Computed values

Formula & Space group & Case & lab value & Method & Remark & WF [eV] \\
\hline
vacancy-ordered double perovskite Cs2WCl6 & Fm-3m & (111) surface, 18.3 Å film & - & PBEsol & - & 3.91 \\
RuNiGe2 & P4/mmm & (110) slab, 6.4 Å thick & - & PBEsol & - & 4.66 \\
WPtNi & Imm2 & (010) slab, 9.4 Å thick & - & PBEsol & - & 5.04 \\
cadmium(II) selenide & Fm-3m & (110) slab, 9.9 Å thick & - & LDA & - & 5.09 \\
NbSTe & - & ultrathin sheet & - & r2SCAN & doubtful & 5.07 \\
In & P63/mmc & (0001) surface, 8.1 Å film & In (I4/mmm): work function = 4.1 eV (approximate) & rSCAN & - & 4.05 \\
NbSe2 & - & As substituting for Se in a sheet, 12.5% As & - & optB88-vdW & doubtful & 5.48 \\
HfTe2 & - & sheet & - & PBE & - & 4.75 \\
WSiGe & P3_212 & (0001) slab, 11.1 Å thick & - & HSE06 & doubtful & 4.36 \\
InAl2 & P-3m1 & (10-10) surface, 8.0 Å film & - & PBEsol & - & 3.79 \\
MnVO4 & Cmmm & (100) surface, 12.6 Å film & - & r2SCAN & - & 6.59 \\
silicon ditelluride & - & In_{Si} defect in a sheet, 25% In substitution & - & PBE & doubtful & 4.96 \\
HfZrNbTe6 & Cm & ultrathin sheet, 1 ML & - & PBE+D3(BJ) & - & 4.61 \\
MnP-type palladium monosilicide & - & (010) slab, 3.5 Å thick & - & r2SCAN & - & 4.65 \\
chromium monoselenide & P6_3/mmc & (11-20) slab, 3.7 Å thick & - & PBEsol & not the ground state & 4.20 \\
anatase IrO2 & I41/amd & (110) surface, 8.2 Å film & - & r²SCAN+D3(BJ) & - & 6.30 \\
Ru2Ni & P-3m1 & (11-20) slab, 5.3 Å thick & - & PBEsol & - & 4.62 \\
palladium diarsenide & I4/mmm & ultrathin sheet, 3L & - & PBE+D3(BJ) & - & 4.46 \\
orthorhombic chromium monoarsenide & - & (010) slab, 3.6 Å thick & - & r2SCAN & - & 5.31 \\
Co2Ni3Cu2 & R3m & (11-20) slab, 6.2 Å thick & - & PBE & - & 4.46 \\
BaMn2Sb2 & I4/mmm & (101) slab, 4.2 Å thick & - & r2SCAN & not the ground state & 4.07 \\
NiCu & P-6m2 & (11-20) surface, 7.4 Å film & - & PBEsol & - & 4.58 \\
rhombohedral elemental bismuth & - & (0001) slab, 7.8 Å thick & Bi (rhombohedral, R-3m): work function = 4.34 eV & r2SCAN & doubtful & 4.19 \\
PbCrO4 & Cmmm & (010) surface, 13.4 Å film & - & vdW-DF-cx & - & 6.01 \\